clean InAs(111)B-(2×2) surface, reaction H2S(g) → SH* + H* (dissociative adsorption) at two atoms of one trimer (bare As and bare As), 1.92 nm² supercell | r2SCAN+rVV10 (remark: other bonds change too) | d(S-As) of the new bond, product 2.29 Å | d(H-As) of the new bond, product 1.51 Å
clean GaAs(001)-β2(2×4), reaction H2S(g) → SH* + H* (dissociative adsorption) at the two atoms of one dimer (bare As and bare As), the dimer is a top one, 2.55 nm² cell | r2SCAN+rVV10 | d(S-As) of the new bond, product 2.37 Å | d(H-As) of the new bond, product 1.51 Å